DFT results

Task: estimate the DFT-PBEsol result for wurtzite GaN co-doped with Li (8.33% of cation sites) and Ti (16.7% of cation sites) (stress-free, one quasi-random Ga36Ti8Li4N48 cell, uniform polarization reversal through the layered hexagonal structure) (remark: the same calculation in r2SCAN+rVV10 missed its lab check; real films switch at far lower fields).
Answer: intrinsic coercive field for forward switching, from the steepest slope of the energy path 24.4 MV/cm and ideal coercive field from the steepest point of the switching energy profile, backward 25.8 MV/cm

Task: estimate the r2SCAN molecular dynamics result for the recoil ejection of Si from the surface of a-Si3N4 with F and NH (rearranged structure) (kick along the outward normal to the Si atom, which has 4 Si-N bonds to the surface and lies 1.73 Å below the highest atom, 1.16 nm² cell at 0 K) (remark: not checked against measurements; it probably has to squeeze past another atom; a learned potential made the glass).
Answer: threshold recoil energy 18.0 eV and recoil threshold energy normalised by the frozen-atom removal energy 1.21

Q: What does r2SCAN+rVV10 give for the etch step CCl4(g) → CCl3 (on 2 Rh) + Cl (on 3 Rh), where the CCl3 is held only through its Cl, with no bond from its C to the surface (CCl4 breaking its C-Cl bond) on clean Rh(111) slab (0.99 nm² cell) (remark: a far lower form of the product probably exists; r2SCAN+rVV10's magnetism here may be an artefact)?
A: The ΔZPE of reaction (separated reactants → product) is -0.02 eV.

Task: estimate the PBEsol ΔSCF on r2SCAN+rVV10 geometries result for a C atom (bonded to H, 2 C and Ru; one of 5 alike) of intact adsorbed RuCpEt(CO)2 on hydroxylated monoclinic ZrO2(-111), with 4.5 bridging OH per nm² (coverage 0.75 per nm²) (remark: its lab check passed, but had no case like this).
Answer: BE(C 1s) relative to E_vac of the surface prior to adsorption (single-line experimental calibration) 290.44 eV

Q: What does DFT-HSE06 give for the O–S complex (O_i–S_O) in alpha-quartz SiO2 (space group P3221, #154) (in its lowest form at each charge) (remark: not checked against measurements)?
A: The lowest principal value of the elastic dipole tensor for q = -2, EF = E_VBM (positive = expansive) is 8.0 eV, the P2 (principal elastic dipole components ordered P1 ≤ P2 ≤ P3, positive = expansive), q = -2, EF = E_VBM is 10.4 eV and the most positive principal value of the elastic dipole tensor for charge state -2, Fermi level pinned at the VBM (positive for an expansive defect) is 17.3 eV.

Task: estimate the PBEsol ΔSCF on r2SCAN+rVV10 geometries result for a C atom (in C6MoO6; bonded to O and Mo; one of 2 alike) of reacted Mo(CO)6 (split into C5MoO5 (on Ta) and CO (on Ta)) on bare θ-TaN(0001), ending in Ta (coverage 1.12 per nm²) (remark: its lab check passed, but had no case like this; the surface is metastable, as it has a lower form; other products may be lower).
Answer: EB(C 1s) (EF = 0, calibrated to one experimental line) 285.68 eV

Task: estimate the DFT-r2SCAN result for (001) cleavage through a layer of substitutional S on Si sites in MoSi2 (space group I4/mmm, #139) (C11b structure, 2.44 S per nm² or 1 per 4 primitive cells of the plane, neutral cell, cut between atomic planes 1.33 Å apart, with Si outermost on both sides).
Answer: decohesion energy without relaxation at a separation of 2.2 Å beyond the equilibrium interplanar spacing 3.761 J/m2 and unrelaxed cleavage energy at full separation 4.070 J/m2

Task: estimate the DFT-HSE06 result for a Si vacancy near the interface in a HfO2/SiO2/Si(110) stack (6.5 Å into the Si from interface 1, the upper (110) face of Si against SiO2, at a site bonded to 4 Si) (remark: one site in one model; this method missed its lab check).
Answer: isotropic Si-29 hyperfine coupling constant of the atom with the largest spin density, charge state +1 -218.0 MHz

Q: What does HSE06 ΔSCF give for a Si atom (bonded to 3 O at 1.60 to 1.75 Å and 1 Hf at 2.96 Å; 1.3 Å from the defect's centre; 0.2 Å into the amorphous SiO2 from the interface) at an O vacancy (charge 0; 0.4 Å into the orthorhombic Hf0.5Zr0.5O2 from the interface) in a stack of interface model of orthorhombic Hf0.5Zr0.5O2(100) on a-SiO2 (remark: atoms' shifts narrowly missed their lab check; one small model of the interface; the alloy is an ordered stand-in; the frozen core made Si's shifts 12% too large in test molecules)?
A: The defect-induced shift in the Si 2p binding energy of the same atom is -1.18 eV.

Q: What does HSE06-D3(BJ)//r2SCAN+rVV10 with a ωB97M-V cluster correction give for the etch step (*Ge)GeF3 + *Ge-F → *Ge + *Ge + GeF4(g) (GeF4 leaving, with a neighbour's F; once the site has reacted with 2 F2) on Si0.5Ge0.5(100)-(2×1) with its dimer atoms each bearing one F (1.22 nm² cell) (remark: r2SCAN+rVV10 missed its lab check on desorption; one random arrangement of the alloy)?
A: The reaction energy with the separated products as the final state is 1.84 eV and the product desorption energy is 0.45 eV.

Q: What does DFT-PBEsol give for Sr-substituted polar orthorhombic HfO2 with Sr on 6.25% of cation sites and 3.12% of the O sites vacant to compensate it ((001) film at -2% biaxial strain, one quasi-random Hf30Sr2O62 cell, uniform polarization reversal through the tetragonal structure) (remark: the same calculation in r2SCAN+rVV10 missed its lab check; the tetragonal structure is distorted; real films switch at far lower fields)?
A: The intrinsic coercive field for forward switching, from the steepest slope of the energy path is 20.2 MV/cm and the ideal coercive field from the steepest point of the switching energy profile, backward is 9.6 MV/cm.

Q: What does r2SCAN+rVV10 give for (0001)-oriented wurtzite Al0.86B0.14N between shorted (111)-oriented tungsten electrodes (8 cation planes thick, ordered alloy with zigzag chains of the rarer cation, bcc W strained to fit the film, abrupt single-domain model) (remark: the same calculation in HSE06 missed its lab check)?
A: The n-type SBH (polarization away from the interface) is 3.02 eV, the electron Schottky barrier height with polarization pointing toward the interface is 2.28 eV, the hole Schottky barrier height with polarization pointing away from the interface is 2.04 eV and the Φp (P pointing toward the interface) is 2.78 eV.